We ran revTPSS on hexagonal NaLiS2 (P6_3/mmc) (ε_biax = +1.5% in the (0001) plane) and found that its volume per atom is 20.1 Å3/atom.